Computed values

Q: What does r²SCAN+rVV10 give for HfO2:Sr (monoclinic P21/c, Sr = 6.25% of cations, compensating V_O = 3.12% of O sites, adjacent cation planes ⊥ polar-phase b filled sequentially with Sr) (relaxed lattice, Hf30Sr2O62 simulation cell)?
A: The monoclinic angle is 98.6 degrees and the volume per cation site is 34.81 Å³.

Q: What does r²SCAN+rVV10 give for monoclinic (P21/c) HfO2 with Mg on 6.25% of the cation sites and compensating vacancies on 3.12% of the O sites (stress-free, one quasi-random Hf30Mg2O62 cell)?
A: The monoclinic angle is 99.3 degrees and the volume per cation site is 34.16 Å³.